WC gives CsBiIn2Br6 (R3) an elastic modulus C<sub>44</sub> of 3.74 GPa.
PET-OMat-S (machine-learned potential) gives LiSbSe2 (R-3m) an elastic modulus C<sub>44</sub> of 19.29 GPa, an isotropic Poisson ratio (VRH) of 0.261, a polycrystalline longitudinal elastic wave velocity v<sub>l</sub> of 3.678 km s⁻¹, a polycrystalline shear wave velocity of 2.093 km s⁻¹ and a Θ<sub>D</sub> (elastic) of 241.8 K.